DFT (r2SCAN) gives Ca2IrBe in P-3m1 a volume of 22.5 Å³/atom.
DFT (r2SCAN) gives TbAl3 in R-3m a volume of 19.4 Å³/atom.